First-principles data

Within r²SCAN+rVV10 on rev-vdW-DF2 geometries, an ordered monolayer of the amine C18H39N (R-NH2 → RNH2*, R = octadecyl) on pristine (0001) facet of Co (1-molecule cell, 4.76 molecules/nm²) (remark: not checked against measurements; uncertain by about 0.2 μB) is found to have a spin moment change Δms of the FM slab on coating of 0.0 μB per molecule.